Simulation summary

When RhCa2C2 (P-3m1) is calculated with r2SCAN, the mean Bader charge (Ca) is 1.39 e, the mean Bader charge (Rh) is -0.97 e and the mean Bader charge (C) is -0.90 e. When In8PtSc2 (P4/mmm) is calculated with r2SCAN, the mean Bader charge (Sc) is 1.38 e, the mean Bader charge (Pt) is -1.32 e and the mean Bader charge (In) is -0.18 e. When AlMn3Mg2S8 (C2/m) is calculated with r2SCAN, the mean Bader charge (Mg) is 1.67 e, the mean Bader charge (Mn) is 1.37 e, the mean Bader charge (Al) is 2.37 e and the mean Bader charge (S) is -1.23 e. When BiGaPt2Ti2 (I-42d) is calculated with r2SCAN, the mean Bader charge (Ti) is 1.53 e, the mean Bader charge (Pt) is -1.74 e, the mean Bader charge (Ga) is 0.40 e and the mean Bader charge (Bi) is 0.01 e.